Compound, Space group, Case, Functional, Remark, Result
Y5ScGa2O2, Amm2, -, r²SCAN, -, density of states within about 0.2 eV of the Fermi level 0.691 states/eV per atom
Ni₄SnSb, P4mm, -, HSE, -, density of states within about 0.2 eV of the Fermi level 0.467 states/eV per atom
La₂SmAg, I4/mmm, -, r²SCAN, not the ground state, density of states within about 0.2 eV of the Fermi level 2.030 states/eV per atom; spin polarisation near the Fermi level 51.16 %; largest spin moment on one atom 5.798 μB
BaSrAu₃Ge₄As, Pmm2, -, r2SCAN+SOC, -, density of states within about 0.2 eV of the Fermi level 0.360 states/eV per atom
Lu₅SbBi₄, I4/m, -, HSE, -, density of states within about 0.2 eV of the Fermi level 0.099 states/eV per atom
CdRhTe, F4̄3m, -, r²SCAN, -, density of states within about 0.2 eV of the Fermi level 0.546 states/eV per atom; mean Fermi velocity 5.689 10⁵ m/s; shear modulus (Hill average) 19.22 GPa; Young's modulus (Hill average) 54.26 GPa; elastic constant C11 136.9 GPa; elastic constant C12 84.49 GPa
LiAl2B6, P6/mmm, -, WC, -, density of states within about 0.2 eV of the Fermi level 0.169 states/eV per atom
Ti6PdIn, Pm-3, at 1.5 GPa, HSE, -, density of states within about 0.2 eV of the Fermi level 0.610 states/eV per atom
NbAlF₃, Pm3̄m, -, GGA-PBEsol, -, density of states within about 0.2 eV of the Fermi level 1.196 states/eV per atom
Nb₂Co₃Cu, R3̄m, -, mBEEF, -, density of states within about 0.2 eV of the Fermi level 1.159 states/eV per atom
BaCdMnZn₂As₂O₂, I4mm, -, r²SCAN, -, density of states within about 0.2 eV of the Fermi level 0.112 states/eV per atom; spin polarisation near the Fermi level 32.20 %; largest spin moment on one atom 4.185 μB
Mn3Fe2Pd, P3m1, -, GGA-PBEsol, not the ground state; doubtful, density of states within about 0.2 eV of the Fermi level 1.202 states/eV per atom; spin polarisation near the Fermi level -1.30 %; shear modulus (Hill average) 130.3 GPa; Young's modulus (Hill average) 326.0 GPa; elastic constant C11 444.4 GPa; elastic constant C12 135.5 GPa
Fe2CoPt2Ni3, Pmmm, at 4 GPa, GGA-PBEsol, -, density of states within about 0.2 eV of the Fermi level 0.682 states/eV per atom; spin polarisation near the Fermi level -42.92 %; largest spin moment on one atom 2.896 μB
Ti₂Sn, P6₃/mmc, "biaxial ε_∥ = -1.2%, (101̄0) plane", r²SCAN, -, "density of states within about 0.2 eV of the Fermi level 0.460 states/eV per atom; energy relative to the unstrained cell 4.086 meV/atom; mean in-plane stress, positive in tension -3.052 GPa"
CoPd₂PtTe₆, R3̄, external pressure of 1 GPa, r²SCAN, -, density of states within about 0.2 eV of the Fermi level 0.460 states/eV per atom
Ni₅GaP, P4/mmm, "biaxial ε_∥ = +1%, (100) plane", GGA-PBEsol, -, "density of states within about 0.2 eV of the Fermi level 0.186 states/eV per atom; energy relative to the unstrained cell 2.048 meV/atom; mean in-plane stress, positive in tension 2.988 GPa"
NbW₄Mo₅, P4/mmm, -, rSCAN, doubtful, density of states within about 0.2 eV of the Fermi level 0.581 states/eV per atom
YbPd₂Pt, P4/mmm, -, GGA-PBEsol, -, density of states within about 0.2 eV of the Fermi level 0.953 states/eV per atom; mean Fermi velocity 3.448 10⁵ m/s; shear modulus (Hill average) 60.07 GPa; Young's modulus (Hill average) 159.4 GPa; elastic constant C11 206.4 GPa; elastic constant C12 121.3 GPa
Rh₂Pd₃Pt₃, C222, -, HISS, -, density of states within about 0.2 eV of the Fermi level 0.855 states/eV per atom
Mn6Bi2P, P-62m, spins alternating (0001) planes, r²SCAN, -, density of states within about 0.2 eV of the Fermi level 0.679 states/eV per atom; spin polarisation near the Fermi level 3.92 %; largest spin moment on one atom 4.137 μB
TiMoPtSi3, Amm2, -, vdW-DF3-opt1, -, density of states within about 0.2 eV of the Fermi level 0.576 states/eV per atom
Fe₂CoGe, F4̄3m, "biaxial ε_∥ = -1%, (110) plane", WC, -, density of states within about 0.2 eV of the Fermi level 0.443 states/eV per atom; mean Fermi velocity 3.976 10⁵ m/s; spin polarisation near the Fermi level 37.80 %; largest spin moment on one atom 2.616 μB
Co₃Pt₂Pd₅, P4/mmm, -, HSE, -, density of states within about 0.2 eV of the Fermi level 0.337 states/eV per atom; spin polarisation near the Fermi level -33.43 %; largest spin moment on one atom 2.410 μB
BaPd2Sb2, I4/mmm, +2.4% uniaxial strain along [100], HSE, -, density of states within about 0.2 eV of the Fermi level 0.358 states/eV per atom
Ta₂Mn₃Al, P4/mmm, "biaxial ε_∥ = -1.2%, (110) plane", rMS-RPBEl, -, "density of states within about 0.2 eV of the Fermi level 0.641 states/eV per atom; spin polarisation near the Fermi level -73.32 %; largest spin moment on one atom 1.005 μB; energy relative to the unstrained cell 5.436 meV/atom; mean in-plane stress, positive in tension -5.143 GPa"
Ca3Cu2O5, Immm, +1% biaxial strain in the (010) plane, r²SCAN, -, "density of states within about 0.2 eV of the Fermi level 0.231 states/eV per atom; energy relative to the unstrained cell 1.485 meV/atom; mean in-plane stress, positive in tension 2.249 GPa"
IrRh6Zn, P4/mmm, -, GGA-PBEsol, "doubtful: the average over energy may be far from the value at the Fermi level itself, and can even change the other way", density of states within about 0.2 eV of the Fermi level 0.961 states/eV per atom
MgBi, P6₃/mmc, -, GGA-PBEsol, doubtful, density of states within about 0.2 eV of the Fermi level 0.575 states/eV per atom
Hf₃SiO, Cmcm, "[100], [010] shear strain component = +2.25%", r²SCAN, -, density of states within about 0.2 eV of the Fermi level 0.260 states/eV per atom; energy relative to the unstrained cell 3.110 meV/atom; shear stress 2.833 GPa
Sr₂RhPtSi₂, P4̄m2, constrained to the Sr₂RhCoSi₂ lattice, AM05, -, density of states within about 0.2 eV of the Fermi level 0.364 states/eV per atom
vanadium-gallium, P6₃/mmc, -, r²SCAN, "doubtful: the average over energy may be far from the value at the Fermi level itself, and can even change the other way", density of states within about 0.2 eV of the Fermi level 1.403 states/eV per atom
BaPdF₅, Immm, "+1% equibiaxial strain in (001), other strain components zero", r²SCAN, -, "density of states within about 0.2 eV of the Fermi level 0.090 states/eV per atom; energy relative to the unstrained cell 1.240 meV/atom; mean in-plane stress, positive in tension 1.590 GPa"